Calculations on the band of the wag of CH2 bonded to C and N (2 modes per cell) at the reacting site after the step O-H* + O-Hf(NEtMe)3* → (O)2Hf(NEtMe)2* + HNEtMe (earlier: Hf(NEtMe)4 binds at O-H and loses NEtMe as HNEtMe) on OH-terminated amorphous SiO$_2$ (4.1 OH nm⁻²) (slab model with a cell area of 1.5 nm²) with DFT-PBEsol (remark: not checked against measurements; one small patch, and a learned potential made the glass; the product may have lower forms) yield a per-cell infrared absorption intensity for light polarized normal to the surface of 10 km/mol. With DFT-PBEsol, we obtain for the band of the bend of SiH bonded to three Si (6 modes per cell) at the reacting site before the step SiH2Cl* → SiH* + HCl(g) (at two bonded surface atoms (Si-SiH2Cl and Si-H)) on H/Si(110) (H-capped everywhere but the reacting site) (slab model with a cell area of 1.3 nm²) (remark: not checked against measurements) a per-cell infrared absorption intensity for light polarized normal to the surface of 2.8 km/mol.